DFT results

| Crystal | Symmetry | Case | Functional | Near-Fermi-level density of states (DOS, window half-width ≈ 0.4 eV) [states/eV per atom] |
|---|---|---|---|---|
| Sc<sub>4</sub>Ge<sub>2</sub>Sb | #122 | Bi at the Sb position (BiSb), 1 out of 4 | r2SCAN+SOC | 0.737 |